DFT results

Task: estimate the TASK result for an O vacancy with 2 neighboring O replaced by 2 N, near the a-SiO$_{2}$/a-InGaZnO$_{4}$ interface (0.3 Å into the a-SiO$_{2}$ from interface 1) (remark: one site in one model; shallow levels aren't counted; involves a charge at which two N have bonded as N2 or its anion; the defect moves or rebonds away from this site; includes a wider rearrangement of the stack).
Answer: stable charge with the Fermi level at the VBM of amorphous InGaZnO4 6 e and stable charge with the Fermi level at the CBM of amorphous InGaZnO4 0.00 e